Computed values

Ba<sub>3</sub>ThSe<sub>5</sub>S<sub>2</sub> (space group Imm2), hydrogen at an interstitial site / r2SCAN+rVV10 with HSE06 band edges (remark: further charges may be stable) / transition level ε(1+/1−) measured from the VBM: 0.78 eV / transition level ε(1+/1−) measured down from the CBM: 1.71 eV